First-principles data

1. chalcopyrite MgSiN2 (I-42d), (110) surface, 6.5 Å film: PET-OMAD-S (machine-learned potential) surface energy σ 2.17 J m⁻²
2. GeSi4C (Imm2, orthorhombic), (010) surface plane, t_film = 7.3 Å: GGA-PBE (remark: doubtful: it includes the strain energy of another functional's geometry) surface energy σ 1.21 J m⁻²
3. B1 PbSe, (001) surface plane, t_film = 18.3 Å: GGA-PBEsol surface energy σ 0.25 J m⁻²
4. ordered Zr1.5Ti0.5N (Amm2, orthorhombic), (010) surface plane, t_film = 11.5 Å: PET-OMat-S (machine-learned potential) surface energy σ 1.89 J m⁻²
5. MgBi2TiO6 (R-3), (11-20) surface, 5.6 Å film: SevenNet-0 (machine-learned potential) surface energy σ 0.34 J m⁻²
6. CsCl-type RuAl, (110) surface plane, t_film = 6.3 Å: GGA-PBE (remark: doubtful: it includes the strain energy of another functional's geometry) surface energy σ 2.24 J m⁻²
7. scandium aluminum nitride (Sc2AlN3) (Cmcm, orthorhombic), (001) surface plane, t_film = 8.7 Å: GGA-PBEsol (remark: doubtful: it includes the strain energy of another functional's geometry) surface energy σ 1.17 J m⁻²
8. ZrSiC2 (P3m1, trigonal), (11-20) surface plane, t_film = 6.6 Å: GGA-PBEsol (remark: doubtful: the cells may differ in a second way, such as a distortion that only some of them made, so their differences needn't come from the stated change) surface energy σ 1.43 J m⁻²
9. rock salt ZnO (Fm-3m, cubic), (001) surface plane, t_film = 4.3 Å: PW91 (remark: doubtful: it includes the strain energy of another functional's geometry) surface energy σ 0.52 J m⁻²
10. ZnPb (Pm-3m), (110) surface, 10.4 Å film: MACE-MPA-0 (machine-learned potential) surface energy σ 0.30 J m⁻²
11. AgInTe2 (I-42d), (110) surface, 9.0 Å film: PET-MAD-S 1.6 (machine-learned potential) surface energy σ 0.29 J m⁻²
12. ordered Ga0.5Al0.5As (P3m1, trigonal), (11-20) surface plane, t_film = 6.0 Å: PBE+D3 (remark: doubtful: it includes the strain energy of another functional's geometry) surface energy σ 0.81 J m⁻²
13. platinum nickel germanide (PtNiGe2) (P2_1/m, monoclinic), (010) surface plane, t_film = 5.4 Å: GGA-PBEsol surface energy σ 1.54 J m⁻²
14. GeSiC (P3m1, trigonal), (11-20) surface plane, t_film = 9.9 Å: GGA-PBEsol surface energy σ 1.04 J m⁻²
15. magnesium oxide (MgO), (001) surface plane, t_film = 12.6 Å: GGA-PBEsol surface energy σ 1.02 J m⁻²; vs expt.: surface energy 1.2 J/m² ((001) face, extrapolated to 0 K)
16. rock salt InP, (110) surface plane, t_film = 5.8 Å: revPBE surface energy σ 0.63 J m⁻²; vs expt.: InP (F-43m): surface energy 0.86 J/m² ((110) face, fracture surface energy)